compound, space group, system, functional, remark, "Sc-rich equilibrium activation enthalpy of diffusion via V_Sc, with its most stable site as the zero of energy [eV]", "equilibrium Ea for Al-vacancy-assisted diffusion from the ground-state site, Sc-rich [eV]", "equilibrium Ea for Sc-vacancy-assisted diffusion from the ground-state site, Al-rich [eV]", "Al-rich equilibrium activation enthalpy of diffusion via V_Al, with its most stable site as the zero of energy [eV]"
ScAl, Pm-3m, "dissolved Ca, rich limits set by the pure elements or spontaneous vacancies, ignoring other compounds", r²SCAN, this method missed its lab check; this route is in doubt, 2.90, 3.51, 1.91, 6.46